| formula | space group | system | method | result | observed |
|---|---|---|---|---|---|
| Sc4PSe3 | Pm-3m, no. 221 | +2% biaxial strain in the (111) plane | WC | volume 20 Å3/atom | - |
| SrO4I2 | Ccce, no. 68 | - | N12-SX | calculated bandgap energy 2.2 eV | - |
| TaCrC | P3m1, no. 156 | +1.5% biaxial strain in the (11-20) plane | PBEsol | min. optical phonon freq. at Γ (imag. as negative) 192.9 1/cm | - |
| hcp Fe | P63/mmc | -0.75% biaxial strain in the (11-20) plane | LDA | density of states within about 0.2 eV of the Fermi energy 1.110 states/eV per atom; mean carrier speed at the Fermi energy 4.006 10⁵ m/s; E_strain 2.539 meV/atom; direction-averaged in-plane stress σ_ip (positive for tension) -5.707 GPa | - |
| TaMo5Pt2 | P-4m2 | - | BEEF-vdW | density of states within about 0.2 eV of the Fermi energy 1.141 states/eV per atom | - |
| zinc-blende ZnSe | F-43m | +2.25% uniaxial strain along [110] | HSE06 | calculated minimum direct energy gap 2.321 eV | unstrained ZnSe (cubic, F-43m): band gap = 2.6 eV |
| Zn4Se3Te | Pmm2 | - | Stillinger-Weber (force field) | volume 24 Å3/atom | - |
| Ba2AgAu4Bi3 | P-4m2, no. 115 | - | mBEEF | density of states within about 0.2 eV of the Fermi energy 0.304 states/eV per atom | - |
| ZrOsGe | P-62m | - | HSE06 | density of states within about 0.2 eV of the Fermi energy 0.378 states/eV per atom | - |
| CuScSiTe4 | I-4, no. 82 | - | PBEsol | volume 31 Å3/atom | - |
| Ag4SnSb | P4mm, no. 99 | - | r2SCAN | density of states within about 0.4 eV of the Fermi energy 0.304 states/eV per atom | - |
| Ca2PtAu3 | R-3m, no. 166 | on the lattice of Ca2PtNi3 | r2SCAN | mean nearest-neighbour distance 2.692 angstrom; mean distance between the gold site and the 6 closest atoms 2.556 angstrom | - |